First-principles data

* TiCo4Ga5 (P4/mmm): r²SCAN mean Bader charge (Ti) 0.95 e, mean Bader charge (Co) -0.34 e, mean Bader charge (Ga) 0.08 e
* ScTeSe (Cmcm): r2SCAN+rVV10 mean Bader charge (Sc) 1.74 e, mean Bader charge (Te) -0.49 e, mean Bader charge (Se) -1.25 e
* BaY2In3 intermetallic (P4/mmm): r²SCAN mean Bader charge (Ba) 1.08 e, mean Bader charge (Y) 1.45 e, mean Bader charge (In) -1.33 e
* CsPaCl14 (cesium protactinium chloride) (P1): r2SCAN+rVV10 mean Bader charge (Cs) 0.91 e, mean Bader charge (Pa) 2.66 e, mean Bader charge (Cl) -0.25 e
* CaAgIn2 (Cmcm): r²SCAN mean Bader charge (Ca) 1.38 e, mean Bader charge (Ag) -0.82 e, mean Bader charge (In) -0.28 e
* Tl2MnHf2S6 (thallium manganese hafnium sulfide) (C2/m): r²SCAN mean Bader charge (Tl) 0.67 e, mean Bader charge (Mn) 1.29 e, mean Bader charge (Hf) 2.26 e, mean Bader charge (S) -1.19 e
* Ta3V8Al intermetallic (P3m1): r²SCAN mean Bader charge (Ta) 0.18 e, mean Bader charge (V) -0.09 e, mean Bader charge (Al) 0.17 e
* Nd2ZrSe5 (neodymium zirconium selenide) (Pnma): r²SCAN mean Bader charge (Nd) 1.88 e, mean Bader charge (Zr) 2.04 e, mean Bader charge (Se) -1.16 e
* ordered GeTe0.5Se0.5 (R-3m): r²SCAN mean Bader charge (Ge) 0.58 e, mean Bader charge (Te) -0.46 e, mean Bader charge (Se) -0.70 e
* Sc3TaNb2C6 (scandium tantalum niobium carbide) (C2/m): r²SCAN mean Bader charge (Sc) 1.72 e, mean Bader charge (Ta) 2.09 e, mean Bader charge (Nb) 1.95 e, mean Bader charge (C) -1.86 e
* KLi2PSe4 (I-42m): r2SCAN+rVV10 mean Bader charge (K) 0.80 e, mean Bader charge (Li) 0.89 e, mean Bader charge (P) 0.57 e, mean Bader charge (Se) -0.79 e
* AuSi (gold silicide) (C2/m): r²SCAN mean Bader charge (Au) -0.61 e, mean Bader charge (Si) 0.61 e
* Zr6SnBi2 (P-62m): r²SCAN mean Bader charge (Zr) 0.92 e, mean Bader charge (Sn) -2.03 e, mean Bader charge (Bi) -1.75 e
* YRuPtSi2 (I-4m2): r²SCAN mean Bader charge (Y) 1.77 e, mean Bader charge (Ru) -0.87 e, mean Bader charge (Pt) -1.67 e, mean Bader charge (Si) 0.38 e
* Tl2AsOF5 (I4mm): r2SCAN+rVV10 mean Bader charge (Tl) 0.89 e, mean Bader charge (As) 3.08 e, mean Bader charge (O) -1.20 e, mean Bader charge (F) -0.73 e
* C11H14ClNO3S (P-1): r2SCAN+rVV10 mean Bader charge (C) 0.13 e, mean Bader charge (H) 0.08 e, mean Bader charge (O) -1.33 e, mean Bader charge (N) -1.46 e, mean Bader charge (S) 3.17 e, mean Bader charge (Cl) -0.24 e
* BiTeSe4 (P2/m): r2SCAN+rVV10 mean Bader charge (Bi) 1.09 e, mean Bader charge (Te) 0.87 e, mean Bader charge (Se) -0.49 e
* La2Ge2Te (R-3m): r2SCAN+rVV10 mean Bader charge (La) 1.51 e, mean Bader charge (Ge) -0.85 e, mean Bader charge (Te) -1.31 e
* Zr4Ru7P6 (Im-3m): r²SCAN mean Bader charge (Zr) 1.80 e, mean Bader charge (Ru) -0.37 e, mean Bader charge (P) -0.77 e
* C12H11N3O (P21): r2SCAN+rVV10 mean Bader charge (C) 0.07 e, mean Bader charge (H) 0.14 e, mean Bader charge (O) -0.60 e, mean Bader charge (N) -0.62 e
* ZnFe2O4 (zinc iron oxide) (R3m): r2SCAN+U mean Bader charge (Zn) 1.35 e, mean Bader charge (Fe) 1.90 e, mean Bader charge (O) -1.29 e
* ordered SnSb0.5As0.5 (R3m): r2SCAN+rVV10 mean Bader charge (Sn) 0.54 e, mean Bader charge (Sb) -0.36 e, mean Bader charge (As) -0.72 e
* Mg2Pd4Al3 intermetallic (C2/m): r²SCAN mean Bader charge (Mg) 1.61 e, mean Bader charge (Pd) -1.90 e, mean Bader charge (Al) 1.47 e
* MgRhZn intermetallic (Amm2): r²SCAN mean Bader charge (Mg) 1.56 e, mean Bader charge (Rh) -1.52 e, mean Bader charge (Zn) -0.04 e
* BaNi3As2 (barium nickel arsenide) (C2/m): r²SCAN mean Bader charge (Ba) 1.24 e, mean Bader charge (Ni) 0.03 e, mean Bader charge (As) -0.66 e
* YRh2Ge2 (yttrium rhodium germanide) (P4/nmm): r²SCAN mean Bader charge (Y) 1.80 e, mean Bader charge (Rh) -0.93 e, mean Bader charge (Ge) 0.03 e
* Ba3Ag2Si2 (barium silver silicide) (C2/m): r²SCAN mean Bader charge (Ba) 1.21 e, mean Bader charge (Ag) -0.68 e, mean Bader charge (Si) -1.13 e
* Li6CrCl8 (lithium chromium chloride) (I4/mmm): r2SCAN+U mean Bader charge (Li) 0.92 e, mean Bader charge (Cr) 1.38 e, mean Bader charge (Cl) -0.86 e
* NiZnGa4 (P4/mcc): r²SCAN mean Bader charge (Ni) -0.54 e, mean Bader charge (Zn) -0.09 e, mean Bader charge (Ga) 0.16 e
* BaTa4O6 (barium tantalum oxide) (P4/mmm): r²SCAN mean Bader charge (Ba) 1.60 e, mean Bader charge (Ta) 1.63 e, mean Bader charge (O) -1.35 e
* Tl2CaPbBr6 (thallium calcium lead bromide) (P21/c): r2SCAN+rVV10 mean Bader charge (Tl) 0.70 e, mean Bader charge (Ca) 1.56 e, mean Bader charge (Pb) 1.22 e, mean Bader charge (Br) -0.70 e
* Cs2YUSe4 (cesium yttrium uranium selenide) (P2/m): r2SCAN+rVV10 mean Bader charge (Cs) 0.77 e, mean Bader charge (Y) 1.96 e, mean Bader charge (U) 1.85 e, mean Bader charge (Se) -1.34 e